Computed values

hexagonal GaMn3, (10-10) surface by r2SCAN → electron work function 4.34 eV